Simulation summary

| Formula | Space group | Case | Method | Remark | Specific surface energy [J m-2] |
|---|---|---|---|---|---|
| monoclinic La6PtSe5 (lanthanum platinum selenide) | C2/m | (010)-oriented surface, film thickness 12.8 Å | PBEsol | - | 0.95 |
| BaPtSi3 | I4mm | (100) surface, 4.4 Å film | HSE06 | doubtful: it includes the strain energy of another functional's geometry | 0.89 |